additional antimony atom in an amorphous SiBCN matrix containing 8% hydrogen, defect charge +4, EF at mid-gap, mean over cells (lowest-energy site in each)
functional: r²SCAN
remark: not checked against measurements; the glass is a bond-switching model; the guest binds to a flaw of the glass in some cells; the glass settled further in some cells
solution energy with respect to elemental bulk Sb: 6.02 eV
solution energy with a gas-phase Sb atom as reference: 3.48 eV

Mo (Im-3m), randomly distributed Mn_Mo substitutional defects, concentration of 12.0 per 100 lattice sites, magnetic moments initialized parallel
functional: GGA-PBEsol
remark: from only two cells
approximate percentage of the projected density of states at EF on Mo atoms: 74 %
approximate percentage of the projected density of states at EF on Mn atoms: 26 %

wurtzite ZnO (P63mc), Ag on Zn's site next to N on O's site, charge +1, spin 1/2, about Cs symmetry, nucleus: Ag with 1 N at 2.12 Å, 2 O at 2.32 to 2.33 Å and 1 Zn at 2.71 Å, part of the defect, 2.12 Å from the atom with the most spin
functional: r²SCAN on HSE06 geometries
remark: transition-metal guests' couplings missed their lab check; this charge is never the stable one; the ground state is unsure; the orbital term is left out, and may be large
anisotropic ¹⁰⁷Ag hyperfine constant b (A∥ = a + 2b): 8.09 MHz

Ir(111) (clean), band of the torsion of CH3 bonded to N (mixed with the skeletal bend at Ti bonded to three Ir and three N; 5 modes per cell) at the reacting site after the step Ti(NMe2)4 → Ti(NMe2)3* + NMe2*, A_cell = 1.0 nm²
functional: rev-vdW-DF2
remark: not checked against measurements; the product may have lower forms
IR intensity per cell from the dynamic dipole normal to the surface: 7.2 km/mol

a bilayer of GaSe-type GaInSe2 (Se-Ga-In-Se from the bottom) on SnSe2 in AbC BccB stacking, sites lettered from the bottom, anions in capitals, strained to a common lattice
functional: HSE06 on r²SCAN+rVV10 geometries
remark: not checked against measurements
calculated band gap: 1.12 eV

amorphous InGaZnO4 (cooled at 270 K/ps), Ga atom (bonded to 5 O; 3.55 Å from the defect) at interstitial H (charge +1; as a hydroxyl; nearest metals Ga at 2.4 Å, Zn at 2.5 Å, Ga at 3.2 Å, Ga at 3.3 Å and In at 3.4 Å)
functional: r²SCAN
remark: such values missed their lab check; a learned potential made the glass
quadrupole interaction constant C_Q of the ⁷¹Ga nucleus: 11.4 MHz
η (EFG): 0.19

amorphous Ga-Zn-O with Ga:Zn = 5:1, O atom (bonded to 3 Ga and 1 Zn at 1.92 to 2.25 Å), quenched sample no. 4, free of defects
functional: HSE06 on r²SCAN geometries
remark: such values missed their lab check; a learned potential made the glass
C_Q(¹⁷O): -2.72 MHz

single O vacancy near where HfO2 meets the Ga-terminated (001) face of GaAs, 0.4 Å into the amorphous HfO2 from interface 2, the lower cation-terminated (001) face of GaAs against HfO2, at a site bonded to 2 Ga + 1 Hf
functional: HISS
remark: one site in one model; a lower structure may be missing; the same calculation in HSE06 missed its lab check
defect effective U parameter centered on charge state +1: -0.59 eV